DFT results

HSE06 + SOC predicts that electrons in β-ZnP2 [P21/c] has a Seebeck coefficient (1e+18 cm⁻³ doping, 600 K) of -598 μV/K, a Seebeck coefficient (1e+19 cm⁻³ doping, 600 K) of -404 μV/K, a Seebeck coefficient (1e+20 cm⁻³ doping, 600 K) of -231 μV/K and a Seebeck coefficient (1e+21 cm⁻³ doping, 600 K) of -78 μV/K.
r2SCAN + SOC predicts that conduction-band electrons in PtSiS [Pca2$_{1}$, no. 29] has a Seebeck coefficient (1e+18 cm⁻³ doping, 600 K) of -542 μV/K, a Seebeck coefficient (1e+19 cm⁻³ doping, 600 K) of -348 μV/K, a Seebeck coefficient (1e+20 cm⁻³ doping, 600 K) of -174 μV/K and a Seebeck coefficient (1e+21 cm⁻³ doping, 600 K) of -70 μV/K.
r2SCAN meta-GGA predicts that Bi$_{6}$SeO$_{12}$ [R$\bar{3}$, no. 148] (at 300 K) has a cubic anharmonic force as a percentage of the harmonic force at classical thermal displacements of 16, a four-phonon share of heat-carrying phonon scattering in per cent of 15 and a coherence contribution to lattice thermal conductivity in percent of 27.
r2SCAN+U predicts that Mn$_{2}$Sr$_{3}$O$_{6}$ [I4/mmm, no. 139] (at 600 K) has a κ$_{lat}$ of 3.0 W m-1 K-1, a k$_{L}$ (no isotope scattering) of 3.0 W m-1 K-1, a lattice thermal conductivity κ$_{L}$ for 100 nm grains of 2.5 W m-1 K-1, a thermal diffusivity α (lattice only) of 1.0 mm²/s, a volumetric heat capacity at constant volume of 2.92 MJ/(m³ K) and a specific-heat-weighted anharmonic phonon linewidth in percent of frequency of 5.1.